Calculated properties

18R-ZnS (R3m) by B1WC => median optical transition energy 7.465 eV
Ba2MgSeO6 (Fm-3m) by PBEsol => median optical transition energy 9.045 eV, Poisson's ratio νH in the Hill approximation 0.242, vL (polycrystal) 6.132 km/s, polycrystalline transverse sound velocity 3.579 km/s, elastic-constant Debye temperature TD 509.6 K